{"compound": "elementary step SiH2I* + * → SiH2* + I* on Mo3Si(110) with Si termination", "method": "harmonic transition-state theory on r2SCAN+rVV10//rev-vdW-DF2", "remark": "the same calculation in rev-vdW-DF2 missed its lab check on barriers", "base-10 logarithm of the forward reaction rate constant in s⁻¹ at 200 °C": 10.5, "base-10 logarithm of the forward reaction rate constant in s⁻¹ at 300 °C": 10.9, "base-10 logarithm of the forward reaction rate constant in s⁻¹ at 400 °C": 11.2, "log10 of the backward rate constant in site⁻¹ s⁻¹ at 300 °C and unit coverages": 6.5}
{"compound": "etch reaction in which H3PO4 in water breaks the Zn-O bond of Zn(OH)(H2O)2-OGa(OH)2(H2O) (a cluster mimicking IGZO, ITO or another oxide of In, Ga, Zn or Sn)", "system": "with 3 extra explicit water molecules and 1 M etchant, route where the new group first attaches to the metal", "method": "ωB97M-V/SMD//B3LYP-D4", "remark": "this method missed its lab check; the metal has fewer neighbors than in many solids, so may react far more easily than its film; the metal may hold too few waters; ωB97M-V's barriers on metals are below measured ones; forms with a further bridge, which can be much lower, were left out", "overall free-energy barrier ΔG‡ (25 °C, largest climb from the reactants or any earlier minimum) [kJ/mol]": 19.9, "per-bond log10 TST rate (rate in s⁻¹) for 1 M etchant at T = 25 °C": 9.3}
{"compound": "CH3CCHC(CH3)O(a) → CH3CCH(a) + CH3CO(a) at the Si-terminated CoSi2(111) surface", "method": "harmonic transition-state theory on r2SCAN+rVV10//rev-vdW-DF2", "remark": "the same calculation in rev-vdW-DF2 missed its lab check on barriers", "base-10 logarithm of the forward reaction rate constant in s⁻¹ at 200 °C": 9.0, "base-10 logarithm of the forward reaction rate constant in s⁻¹ at 300 °C": 9.6, "base-10 logarithm of the forward reaction rate constant in s⁻¹ at 400 °C": 10.0, "log10 of the backward rate constant in site⁻¹ s⁻¹ at 300 °C and unit coverages": 5.0}
{"compound": "InGaZnO₄ (indium gallium zinc oxide)", "space_group": "P2/m", "system": "technetium incorporated on the gallium sublattice, cation-ordered structure, total magnetic moment 1 μB for q = +3 and 2 μB for q = +2", "method": "HSE06", "remark": "such values missed their lab check", "emission linewidth at 0 K for electron capture by the +3 charge state [eV]": 0.50}
{"compound": "the gas-phase ion-pair formation e⁻ + Si(NH3) → Si⁻ + NH3⁺ + e⁻", "method": "ωB97M-V//ωB97X-D3(BJ)", "remark": "not checked against measurements", "thermodynamic energy threshold E_thr at 0 K [eV]": 9.74}
{"compound": "antipolar orthorhombic (Pbca) ZrO2 with Y on 6.25% of the cation sites, Sc on 6.25% of the cation sites and compensating vacancies on 3.12% of the O sites", "system": "stress-free, one quasi-random Zr28Y2Sc2O62 cell", "method": "HSE06 on r2SCAN+rVV10 geometries", "remark": "not checked against measurements; a more distorted form of the stress-free polar phase is lower", "relative energy with respect to the ferroelectric Pca2_1 phase [meV per formula unit]": -1.7}
{"compound": "In2O3(111) (bixbyite, Ia-3, fluorinated surface, 3.4 F/nm²)", "system": "reaction In(acac)3* → In vacancy + In(acac)3(g) at a top In atom (originally bonded to 3 O and 3 F), surface unit cell of 1.78 nm²", "method": "HSE06-D3(BJ)//r2SCAN+rVV10", "remark": "not checked against measurements; a state may be metastable", "desorption energy of the etching product [eV]": 4.40}
{"compound": "bare (110) face of W", "system": "one impact of a neutral 50 eV Ar atom, perpendicular impact on a slab at 0 K, lateral offsets of 0.87 Å from an uppermost W and 0.84 Å from W lying 2.1 Å below the top, depth positive below the highest host atom", "method": "r2SCAN molecular dynamics", "remark": "one trajectory, not a mean", "nearest-neighbor distance of the projectile at t = 0.8 fs [Å]": 4.26, "nearest-neighbor distance of the projectile at t = 5 fs [Å]": 3.63, "nearest-neighbor distance of the projectile at t = 9.2 fs [Å]": 3.00, "nearest-neighbor distance of the projectile at t = 13.4 fs [Å]": 2.39, "nearest-neighbor distance of the projectile at t = 17.7 fs [Å]": 1.80, "nearest-neighbor distance of the projectile at t = 22.9 fs [Å]": 1.44}